Simulation summary

Task: estimate the r2SCAN+rVV10 result for Fr2NaAmBr6 in Fm-3m.
Answer: CBM effective mass 4.60 mₑ

Q: What does DFT (r2SCAN) give for monoclinic BaO<sub>5</sub>PuZn in C2/c, no. 15?
A: The CBM effective mass is 8.50 mₑ.

Task: estimate the DFT (r2SCAN) result for Na3Sc2SbS6 in C2/m.
Answer: CBM effective mass 1.40 mₑ

Q: What does r2SCAN+U+rVV10 give for triclinic BaF<sub>8</sub>MnSn<sub>2</sub> in P-1, no. 2?
A: The CBM effective mass is 1.00 mₑ.

Q: What does r2SCAN+rVV10 give for tetragonal CdMgTe<sub>2</sub> in P-4m2, no. 115?
A: The CBM effective mass is 0.16 mₑ.

Task: estimate the r2SCAN+rVV10 result for rhombohedral NP<sub>3</sub>Sr<sub>6</sub> in R-3, no. 148.
Answer: CBM effective mass 0.28 mₑ

Task: estimate the r2SCAN+U+rVV10 result for trigonal Cl<sub>6</sub>NiRbRh in P312, no. 149.
Answer: CBM effective mass 10.00 mₑ

Task: estimate the r2SCAN+rVV10 result for triclinic C<sub>5</sub>H<sub>7</sub>N<sub>11</sub>O<sub>6</sub> in P-1, no. 2.
Answer: CBM effective mass 5.40 mₑ